DFT results

r2SCAN+rVV10 run on LiF(100), ligand transfer F* + AlF(CH3)2 → CH3* + AlF2(CH3), which hands CH3 to a top Li atom (originally bonded to 5 F), 1.18 nm² slab cell finished: C-Li distance of the newly formed bond in the product = 2.34 Å